Compound	Symmetry	Case	Theory	Atomic volume [Å³ per atom]
Zn5Se4Te	I-4m2	+1% biaxial strain in the (100) plane	PBEsol	24
MgZn₈	I4/mmm, tetragonal	-	MACE-MPA-0 (machine-learned potential)	16
Ca₂PbBr₆	C2/m, monoclinic	biaxially strained by -1.2% in the (001) plane	HSE06+D3(BJ)	32
B₅N₂P₂As	I4̄m2, tetragonal	-	MACE-MPA-0 (machine-learned potential)	10